Computed values

Compound & System & Theory & Remark & log10(uptake rate on H-terminated Si / uptake rate on SiO$_2$) at 150 °C (lower bound) & log10(uptake rate on H-terminated Si / uptake rate on SiO$_2$) at 250 °C (lower bound) & log10(uptake rate on H-terminated Si / uptake rate on SiO$_2$) at 350 °C (lower bound) & log₁₀ of the H-terminated Si to SiO$_2$ uptake-rate ratio at 150 °C (upper limit) & log₁₀ of the H-terminated Si to SiO$_2$ uptake-rate ratio at 250 °C (upper limit) & log₁₀ of the H-terminated Si to SiO$_2$ uptake-rate ratio at 350 °C (upper limit) \\
\hline
H/Si(100)-(2×1) (1 H per dimer atom) vs a-SiO$_2$ (OH density 4.1 nm⁻²) & initial uptake of trichloro(cyclopentadienyl)hafnium with no inhibitor, precursor pressure of 10 Pa & transition-state theory on optB88-vdW//r2SCAN+rVV10 (no better than guessing on published processes) & r2SCAN+rVV10 missed its lab check on sticking probabilities; first steps on ideal surfaces, not a film's selectivity; one patch of a glass that a learned potential made; the limits are for a further step that takes 1 s or no time; the slab has a lower form; this approach missed its lab check on selectivity; uptake on H-terminated Si may be too low; uptake on SiO2 may be too low & -22.6 & -18.5 & -15.4 & -13.0 & -10.8 & -8.9 \\